A substitutional Cu impurity at the Si site in 4H-carborundum [P63mc, #186] (4H polytype, charge +1, spin 1, on the hexagonal site of Si, about C1 symmetry, nucleus: C with 3 Si at 1.87 Å and 1 Cu at 2.02 Å, with the most spin, mean of 2 alike) was studied in HSE, where its A(¹³C) principal value (smallest in magnitude) equals 7.99 MHz, its ¹³C hyperfine principal value A2 (intermediate in magnitude) equals 11.7 MHz, its largest-magnitude principal component of the carbon-13 HFC tensor equals 67.1 MHz and its core-polarization contribution to the ¹³C isotropic hyperfine coupling constant equals -23.2 MHz.

Within HSE, Cl at a substitutional site in cubic diamond (carbon) (charge +2, spin 1/2, about C3v symmetry, nucleus: C with 3 C at 1.48 Å and 1 Cl at 2.05 Å, with the most spin) is found to have an A(¹³C) principal value (smallest in magnitude) of 58.6 MHz, a ¹³C hyperfine principal value A2 (intermediate in magnitude) of 58.6 MHz, a largest-magnitude principal component of the carbon-13 HFC tensor of 275 MHz and a core-polarization contribution to the ¹³C isotropic hyperfine coupling constant of -86.9 MHz.